reaction Ru(cymene)(tmm)(g) + 7/2 chd(g) → Ru(s) + 35/6 C6H6(g) + 13/2 H2(g), chd: 1,3-cyclohexadiene, cymene: p-cymene, tmm: trimethylenemethane | ωB97M-V with measured sublimation enthalpies (remark: this method missed its lab check) | heat of reaction at 298 K (ΔH) -0.97 eV
net reaction Mo(C6H6)2 → Mo + 2 C6H6 (solid Mo, gas-phase Mo(C6H6)2 and C6H6) | ωB97M(2) with measured sublimation enthalpies (remark: the same calculation in ωB97M-V missed its lab check) | heat of reaction at 298 K (ΔH) -1.28 eV
reaction 1/2 [RhCl(PF3)2]2(g) + 1/6 (CH3)2NNH2(g) → Rh(s) + 2 PF3(g) + 1/3 HCN(g) + HCl(g) | CCSD(T) with measured sublimation enthalpies | heat of reaction at 298 K (ΔH) 1.24 eV
reaction Ir(EtCp)(chd)(g) + 69/2 H2O2(g) → Ir(s) + 13 CO2(g) + 43 H2O(g), chd: 1,3-cyclohexadiene | ωB97M-V with measured sublimation enthalpies (remark: this method missed its lab check) | heat of reaction at 298 K (ΔH) -112.66 eV